Calculated properties

Q: What does PET-OMat-S (machine-learned potential) give for Bi4Au2YLa [P4mm]?
A: The lowest optical phonon at the zone centre (negative if imaginary) is 29.17 cm⁻¹.

Task: estimate the PBE+D3 result for PbCs2F6 [Fm-3m].
Answer: lowest optical phonon at the zone centre (negative if imaginary) 59.16 cm⁻¹